Calculated properties

[r2SCAN+rVV10 shifted to the HSE06 gap] triclinic C14H19N3O3 (space group #2): refractive index at long wavelengths = 1.66, electronic permittivity = 2.75, refractive index at 589 nm = 1.69, birefringence at long wavelengths = 0.175, birefringence at 589 nm = 0.198, Abbe number = 34
[DFT-r2SCAN] orthorhombic SrNiSnAs (space group #63): formation energy = -0.68 eV per atom